- low-density non-crystalline InGaZnO4 (mass density 4.75 g/cm³), In atom (bonded to 5 O at 2.06 to 2.19 Å), non-defective cell, melt-quench realization 4: LAK on r²SCAN geometries (remark: such values missed their lab check, which had only other elements; a learned potential made the glass) C_Q (e²qQ/h) of ¹¹⁵In 276 MHz
- a-SiO2 with an OH site density of 4.1 sites/nm², reaction Ru(tmm)(CO)3 → Ru(tmm)(CO)2* + CO (Ru(tmm)(CO)3 = tricarbonyl(trimethylenemethane)ruthenium) at a full inhibitor layer of 2,2,6,6-tetramethyl-3,5-heptanedione (enol) (bound by Hthd + OH* → C11H19O2* + H2O; 1.4 per nm²), less one molecule per cell,, A = 1.45 nm² per cell: rev-vdW-DF2//r²SCAN+rVV10 (remark: not checked against measurements; from a constrained structure, not a true saddle; one patch of a glass that a learned potential made; the constraint may raise the top; the slab has a lower form) E_TS − E(separated reactants) 1.62 eV, transition-state energy relative to the adsorbed state 2.31 eV, inhibitor-induced shift in transition-state energy (inhibited minus uninhibited surface, each at its best site) 0.53 eV
- a-HfO2 with an OH site density of 6.7 sites/nm², tetrakis(dimethylamido)hafnium adsorbed on a full inhibitor layer of trimethoxy(phenyl)silane (bound by SiPh(OMe)3 + H* → SiC8H11O2* + CH4O; 2.5 per nm²), A = 1.19 nm² per cell: rev-vdW-DF2//r²SCAN+rVV10 (remark: not checked against measurements; one patch of a glass that a learned potential made) E_ads of the molecule (negative = bound) -0.71 eV
- surface reaction CH3C(C)CH(ads) + O(ads) → CH3C(C)C(ads) + OH(ads) on Ru(0001): harmonic transition-state theory on RPBE//rev-vdW-DF2 log10 of the forward rate constant in site⁻¹ s⁻¹ at 200 °C and unit coverages -4.0, log10 of the forward rate constant in site⁻¹ s⁻¹ at 300 °C and unit coverages -1.0, log10 of the forward rate constant in site⁻¹ s⁻¹ at 400 °C and unit coverages 1.2, lg(k_rev/s⁻¹) at 300 °C, site-normalised, unit coverages 5.5